DFT results

| Compound | Symmetry | Case | Functional | Density of states within about 0.2 eV of the Fermi energy [states/eV per atom] |
|---|---|---|---|---|
| (10-10)-oriented HfNi2Sb surface | P63/mmc, hexagonal | 3.6 Å thick film | r2SCAN meta-GGA | 1.025 |